Formula & Symmetry & Case & Functional & Volume [Å3/atom] \\
\hline
SnBeTe2 & R-3m & at 3 GPa & DFT (PBEsol) & 23.2 \\
CsTlBr3 & Fm-3m & - & MACE-MPA-0 (machine-learned potential) & 42.0 \\